Calculated properties

With Stillinger-Weber (force field), we obtain for Cd2HgZnTe4 (P3m1) a bulk elastic modulus of 46 GPa.

Calculations on A15 Nb3Si (Pm-3n) (+1% uniaxial strain along [110]) with HSE06 (remark: doubtful: the cells may differ in a second way, such as a distortion that only some of them made, so their differences needn't come from the stated change) yield an electronic density of states near the Fermi level (within about 0.2 eV) of 0.878 states/eV per atom, a strain-induced change in total energy of -3.386 meV per atom and an axial stress under uniaxial loading (tensile positive) of 1.667 GPa.

Calculations on B4AsP3 (P-43m) with r²SCAN yield a bulk elastic modulus of 163 GPa.

Calculations on LaLuAg2O2 (Imma) with MACE-MPA-0 (machine-learned potential) yield a formation enthalpy of -2.13 eV/atom.

Calculations on B8P3As4Sb (Pm) with PBEsol yield a formation enthalpy of -0.09 eV/atom.

With optB88-vdW, we obtain for VCrIr3Mn3 (P-6m2) (remark: doubtful: it includes the strain energy of another functional's geometry) a formation enthalpy of -0.19 eV/atom.

Calculations on Hf5Ta3V4 (I4mm) with HSEsol yield an electronic density of states near the Fermi level (within about 0.4 eV) of 0.890 states/eV per atom and a ΔE_mix vs. P4/nmm Ta2V and P4/nmm Hf2V of 63.33 meV per atom.

With PBEsol, we obtain for Y5RuAl4 (P4/mmm) a bulk elastic modulus of 77 GPa.

With PBEsol, we obtain for PdCu2 (I4/mmm) a ρ0λ within the basal plane of 10.45 10⁻¹⁶ Ω m² and a c-axis resistivity–mean free path product of 8.877 10⁻¹⁶ Ω m².

Calculations on lead metatantalate (PbTa2O6) (P4/mmm) (uniaxially strained by +2.25% along [001], zero transverse strain) with r²SCAN yield a strain-induced change in total energy of 7.816 meV per atom and an axial stress under uniaxial loading (tensile positive) of 7.628 GPa.

Calculations on CaLaPdAu (F-43m) with LDA yield an average volume per atom of 22.5 Å3/atom.

With r2SCAN+D4, we obtain for CdBeSSe (P-4m2) an electron effective mass m* of 0.21 mₑ.